Simulation summary

When an isolated sheet of ordered HfS1.6Se0.4 [C2/m] (2 layers) is calculated with r2SCAN+D3(BJ), the cleavage energy is 0.36 J m⁻².
We ran rVV10 on an isolated sheet of TiPtSe4 [C2/m] (1 layer) and found that its cleavage energy is 0.46 J m⁻².
We ran r2SCAN+D3(BJ) on an isolated sheet of W2ReS4Se2 [Cm] (1 layer) and found that its cleavage energy is 0.48 J m⁻².
We ran rVV10 on a sheet of Sb2SSeI2 [Pm] (2 layers) and found that its cleavage energy is 0.30 J m⁻².
We ran r2SCAN+D3(BJ) on an isolated sheet of AgS2 [Fmmm] (3 layers) and found that its cleavage energy is 0.37 J m⁻².
We ran DFT-LDA on an isolated sheet of NbSeTe [R3m] (3 layers) and found that its cleavage energy is 0.36 J m⁻².
We ran rVV10 on an isolated sheet of RuTlOCl4 [C2/m] (2 layers) (remark: doubtful) and found that its cleavage energy is 0.40 J m⁻².
We ran rVV10 on an isolated sheet of ordered Hf0.5Zr0.5S1.5Se0.5 [C2/m] (2 layers) and found that its cleavage energy is 0.39 J m⁻².
We ran r2SCAN+D3(BJ)-ATM on an isolated sheet of GeAsSe [C2/m] (2 layers) and found that its cleavage energy is 0.32 J m⁻².
When an isolated sheet of NbTi2SnS8 [C2] (2 layers) is calculated with r2SCAN+D3(BJ), the cleavage energy is 0.39 J m⁻².
We ran r2SCAN+D3(BJ) on a sheet of Ag2RhBr6 [P-31m] (2 layers) and found that its cleavage energy is 0.24 J m⁻².
When an isolated sheet of Ta2NiS4 [P-3m1] (2 layers) is calculated with r2SCAN+rVV10 (remark: doubtful), the cleavage energy is 0.43 J m⁻².